r2SCAN predicts that Sb substituting for Cd (site 3 of 4) in Cd7ZnO8 (space group P4/mmm) (1 in 14) has a DOS near E_F (about ±0.4 eV) of 0.056 states/eV per atom.